Calculations on tetragonal Hg4BeSe5 in I-4 with r²SCAN yield a λ (r2SCAN, 0.1 holes/atom) of 0.34, an Allen–Dynes log-average phonon frequency (0.1 holes/atom, r2SCAN) of 7.1 meV, a Tc (anisotropic, r2SCAN, 0.1 holes/atom) of 0.0 K and a r2SCAN-calculated critical temperature for superconductivity at a hole doping level of 0.1 per atom of 0.0 K.

With r²SCAN, we obtain for HgCd4Te5 in R3m a λ (r2SCAN, 0.1 holes/atom) of 0.26, an Allen–Dynes log-average phonon frequency (0.1 holes/atom, r2SCAN) of 4.6 meV, a Tc (anisotropic, r2SCAN, 0.1 holes/atom) of 0.0 K and a r2SCAN-calculated critical temperature for superconductivity at a hole doping level of 0.1 per atom of 0.0 K.